When tetragonal Al4Ta2Zr in I4/mmm is calculated with DFT (r2SCAN), the r2SCAN-calculated hydrogen adsorption energy ΔE_H is -0.74 eV, the ΔE_OH* (r2SCAN) is -1.762 eV and the r2SCAN adsorption energy of H relative to that of OH is 1.02 eV.
When hexagonal AlCu2Ca in P6_3/mmc is calculated with DFT (r2SCAN), the total magnetic moment per atom is 0.00 μB per atom.
We ran hybrid DFT (HSE06) on CaGe4O9 in C2 and found that its volume per atom is 12.2 Å^3/atom.
We ran DFT (r2SCAN) on orthorhombic Ti3GeO in Cmcm and found that its crystal density is 5.79 g/cc, its E_hull (compound itself excluded from the hull) is 6 meV atom⁻¹, its E_coh per atom is 5.70 eV atom⁻¹ and its density of states at the Fermi energy is 0.46 per eV per atom.
When beta-K2SO4-type K2SeO4 is calculated with r2SCAN+rVV10, the E_form is -1.60 eV atom⁻¹. Measurements on it find a formation enthalpy of -1110 kJ/mol (298 K).
When a neutral cobalt vacancy (V_Co) in half-Heusler CoMnSb in F-43m is calculated with DFT (r2SCAN), the change in total supercell magnetisation on introducing a vacancy is 1.34 μB.
We ran DFT (r2SCAN) on monoclinic wolframite NbScO4 and found that its volume per atom is 11.6 Å^3/atom.
We ran r2SCANh on cubic Zn7Y16CaS32 in P-43m and found that its E_form is -2.04 eV atom⁻¹.